First-principles data

At the HSE06 + spin-orbit coupling level, p-type transport in ordered Ge0.25Si0.75O2 (space group #154) (remark: The holes are so heavy that they may hop rather than move in bands, which the calculation assumes) shows a highest power factor over relaxation time (300 K) of 9.5 ×10¹⁰ W/(m K² s).

According to r²SCAN with HSE06 band edges, a substitutional vanadium impurity at the yttrium site in YBi(PO4)2 (space group #119) (remark: further charges may be stable) has a transition level above valence band (+2/+1) of 0.15 eV, a transition level below conduction band (+2/+1) of 6.09 eV, a transition level above valence band (+1/0) of 1.28 eV, a transition level below conduction band (+1/0) of 4.96 eV, a transition level above valence band (0/-1) of 2.98 eV and a transition level below conduction band (0/-1) of 3.26 eV.

According to r²SCAN, IrCu4Zn3 (space group #71) has a field gradient Vzz (Ir) of 9.29 ×10²¹ V/m², a field gradient's asymmetry (Ir) of 0.46, a quadrupole coupling size (Ir) of 183 MHz and a highest NQR line (Ir) of 94.9 MHz.

According to r²SCAN, Pt2ZrSi (space group Cmcm) has a field gradient Vzz (Pt) of 6.88 ×10²¹ V/m² and a field gradient's asymmetry (Pt) of 0.91.

At the r²SCAN with HSE06 band edges level, Sb on Sn's site in Zn2SnO4 (space group Cmmm) (in the growth that favours it most) (remark: further charges may be stable) shows a formation energy with Fermi level in mid gap of -1.06 eV.

At the r²SCAN+rVV10 shifted to the HSE06 gap level, RhGeS3 (space group #12) shows an onset of direct absorption at 10 per μm of 1.68 eV and a direct absorption at 589 nm of 19 per μm.

At the r²SCAN + spin-orbit coupling level, Mn2Fe3Al3 (space group #71) shows a magnetic anisotropy constant of 0.089 MJ/m³ and a magnetic anisotropy energy of 0.012 meV per magnetic atom.

At the r²SCAN with HSE06 band edges level, interstitial scandium in YScO3 (space group #185) (in the growth that favours it most) shows a formation energy with Fermi level at valence band top (charge +1) of -1.06 eV.

At the r²SCAN + spin-orbit coupling level, LaCoAsN (space group #129) shows an orbital moments (spins along a, Co) of 0.012 μB.

At the r²SCAN level, Sr3OsN3 (space group #176) shows a quadrupole coupling size (Os) of 647 MHz, a highest NQR line (Os) of 324 MHz and a field gradient's asymmetry (N) of 0.08.

According to HSE06, a zirconium vacancy in ordered ZrSe0.5S1.5 (space group #12) (site 4i at 0.25 0 0.63) has a transition level above valence band (+2/0) of 0.48 eV, a transition level below conduction band (+2/0) of 0.86 eV, a transition level above valence band (0/-2) of 1.02 eV, a transition level below conduction band (0/-2) of 0.32 eV, a transition level above valence band (-2/-4) of 1.27 eV and a transition level below conduction band (-2/-4) of 0.07 eV.

At the r²SCAN level, the 197Au nuclear gamma resonance (NGR) spectrum of Mg5Au2 (space group #15) shows a quadrupole splitting (Au) of -1.22 mm/s, a field gradient Vzz (Au) of -11.3 ×10²¹ V/m² and a field gradient's asymmetry (Au) of 0.37.

At the r²SCAN level, ZrMnSb2 (space group C2/m) shows a Curie Weiss temperature of -144 K.

According to r²SCAN, the 193Ir Mössbauer spectrum of Ir3Si7 (space group Im-3m) has a quadrupole splitting (Ir) of -0.16 mm/s, a field gradient Vzz (Ir) of -1.03 ×10²¹ V/m² and a field gradient's asymmetry (Ir) of 0.00.

At the r²SCAN + spin-orbit coupling level, AgFeF4 (space group Pmna) shows a magnetic anisotropy constant of 0.16 MJ/m³ and a magnetic anisotropy energy of 0.082 meV per magnetic atom.

According to r²SCAN + spin-orbit coupling, saltonseaite (K3NaMnCl6) (space group #167) has a magnetic anisotropy constant of -0.0038 MJ/m³ and a magnetic anisotropy energy of -0.0066 meV per magnetic atom.

According to r²SCAN, BaAuGa (space group P63/mmc) has a field gradient Vzz (Ba) of -10.0 ×10²¹ V/m², a field gradient's asymmetry (Ba) of 0.38, a quadrupole coupling size (Ba) of 57.3 MHz, a highest NQR line (Ba) of 29.3 MHz, a field gradient Vzz (Au) of 32.8 ×10²¹ V/m² and a field gradient's asymmetry (Au) of 0.06.

According to r²SCAN, UOs4P12 (space group #204) has a field gradient Vzz (Os) of 13.3 ×10²¹ V/m², a field gradient's asymmetry (Os) of 0.12, a quadrupole coupling size (Os) of 276 MHz and a highest NQR line (Os) of 138 MHz.

According to r²SCAN with HSE06 band edges, interstitial germanium in beta-Ge3N4 (space group #176) (remark: further charges may be stable) has a transition level below conduction band (+1/0) of 0.06 eV.

According to r²SCAN+rVV10 shifted to the HSE06 gap, C15H10BrClO (space group #2) has a calculated onset above band gap of 0.16 eV.

According to r²SCAN, RbEuTiO4 (space group #129) has a net moment of 0.86 μB per atom.

According to r²SCAN, the 193Ir nuclear gamma resonance (NGR) spectrum of CoIrAl2 (space group #123) has a quadrupole splitting (Ir) of -0.29 mm/s, a field gradient Vzz (Ir) of -1.91 ×10²¹ V/m² and a field gradient's asymmetry (Ir) of 0.00.

At the GW (G₀W₀@HSE06) level, YCuHfS4 (space group #74) shows a calculated band gap of 1.42 eV.

At the HSE06 + spin-orbit coupling level, ordered W0.5Mo0.5Se0.5S1.5 (space group #156) shows a undoped conductivity over relaxation time (c, 600 K) of 5.4e-06 ×10¹⁸ per Ω m s and a undoped conductivity over relaxation time (c, 900 K) of 0.00044 ×10¹⁸ per Ω m s.